Simulation summary

| crystal | space group | method | formation energy from the elements [eV per atom] |
|---|---|---|---|
| CsO4Br | #141 | r²SCAN | -0.47 |